First-principles data

crystal  symmetry  case  method  remark  result
Y6In2N  #225  -  r2SCAN+D3(BJ)-ATM  -  E_form -0.80 eV/atom
SrBiO2Cl  P21/m  (010) surface, 6.3 Å film  r2SCAN  -  electron affinity χ 1.71 eV
Sn4BiTe5  #166  neutral Sn vacancy (site 1 of 2), vs. pure elements, 30 atoms/cell  vdW-DF-cx  doubtful: it includes the strain energy of another functional's geometry  formation energy E_f -0.09 eV
Mg3Zn3S5Se  #8  (010)-oriented surface, t_film = 17.7 Å  PBEsol  -  VBM depth below vacuum 6.08 eV
Pb4SnSe3Te2  I4mm  -  r2SCAN  -  lattice parameter along the a axis 4.471 angstrom; c 31.53 angstrom; crystal density 7.586 g/cc; ⟨dNN⟩ 3.013 angstrom; average distance between Se and its 6 nearest neighbours 3.131 angstrom
AgBSe2  #2  isolated sheet, 2L  r2SCAN+D3(BJ)  -  computed lowest direct band-gap energy E_dir 1.599 eV
PdSnSe3  -  substitutional Bi on the Se site (next to 3 Pd) in a sheet, 1-in-12 replacement  TM  doubtful  workfunction 5.32 eV
La2Pt3PdSn2  #156  (11-20)-oriented surface, t_film = 9.2 Å  AM05  -  computed E_gap 0.00 eV
MgMnAu2  -  slab cut parallel to the (110) plane, thickness: approx. 9 Å  r2SCAN  -  workfunction 4.22 eV
Co5Ga3  #65  neutral Ga vacancy (14-fold site), 32-atom supercell  PBEsol  -  electronic density of states near the Fermi level (within about 0.4 eV) 1.053 states/eV per atom; near-EF spin polarization -45.00 %; total spin moment per cell 16.28 μB; largest local spin magnetic moment μ_spin 1.790 μB
ordered Mg0.875Zn0.125  #156  neutral Mg vacancy (site 3 of 3), 72-atom supercell  r2SCAN  -  average outward displacement of the defect's nearest neighbors -0.038 angstrom; maximum host-atom displacement 0.047 angstrom
PdNi3  #166  (10-10)-oriented surface, t_film = 5.2 Å  HSE06  doubtful: it includes the strain energy of another functional's geometry  surface energy per unit area 1.61 J/m^2